Calculated properties

| Compound | Symmetry | Case | Method | Volume [Å³/atom] |
|---|---|---|---|---|
| rhombohedral LiCuAl2Si | R3m | no spin | DFT-r2SCAN | 19.1 |